Calculated properties

Q: What does r2SCAN meta-GGA give for Bi8NiSi7O28 (space group P1, #1)?
A: The formation energy is -2.07 eV/atom.

Task: estimate the r2SCAN meta-GGA result for double perovskite Sr2AlTaO6 (space group Fm-3m).
Answer: r2SCAN electronic dielectric constant 4.02

Task: estimate the G0W0 with the Bethe-Salpeter equation (from r2SCAN) result for Zn2SiO4-IV.
Answer: calculated optical energy gap from BSE on top of G0W0 5.13 eV, G0W0-BSE energy of the first direct exciton 5.14 eV and calculated binding energy of the exciton associated with the optical gap 0.52 eV
Experiment gives Zn2SiO4 (willemite, R-3) a band gap of 5.4 eV.

Q: What does r2SCAN meta-GGA give for CsCuSe4 (space group P2_12_12_1, #19)?
A: The G-modulus is 9 GPa and the Young modulus is 23 GPa.

Task: estimate the HSE06 with spin-orbit coupling result for epsilon-InSe.
Answer: Rashba-like share of the spin pattern at the bottom of the conduction band (HSE06 hybrid functional) 0.00 %, ΔE_valley (VBM, HSE06) 0.000 meV and difference between the minimum direct gap and the fundamental gap (HSE06+SOC) 0.00 eV

Task: estimate the r2SCAN meta-GGA result for Pd5TlAs (space group P4/mmm).
Answer: average volume per atom 16.5 Å3/atom

Q: What does the study of adsorption in HSE06 (starting from r2SCAN's structures) give for the (021) surface of Y2B4C (space group Pbam, #55)?
A: The Ead of O using HSE06 is -2.649 eV.

Q: What does r2SCAN+rVV10 give for a neutral vacancy on the selenium sublattice in NaBiSe2 (space group R-3m, #166)?
A: The total magnetic moment difference (cell with one vacancy minus perfect cell) is 0.00 Bohr magnetons.

Q: What does r2SCAN meta-GGA give for VO(PO4) (space group P4/nmm, #129)?
A: The density ρ is 3.27 g/cm3, the energy relative to the most stable decomposition products is 17 meV/atom and the E_coh is 5.58 eV/atom.

Task: estimate the DFT (PBEsol) result for AlTa2O6 (space group P42/mnm).
Answer: largest local moment 0.15 Bohr magnetons, saturation magnetic polarisation Js 0.00 T and energy of the lowest non-ferromagnetic order relative to the ferromagnetic state -16 meV per magnetic atom

Q: What does r2SCAN meta-GGA give for Ba24Cr7MoO48 (space group Cm, #8)?
A: The density ρ is 4.62 g/cm3, the energy relative to the most stable decomposition products is 24 meV/atom and the E_coh is 5.34 eV/atom.

Task: estimate the r2SCAN meta-GGA result for Li5TaO5 (space group C2/m, #12).
Answer: maximum eigenvalue of the hole effective-mass tensor 10.49 mₑ, separation ΔE between the top valence band and the next lower band at the hole band edge 0.26 eV, minimum splitting between the top two valence bands near the VBM 0.05 eV and magnitude of the exchange splitting of the valence band edge 0.00 eV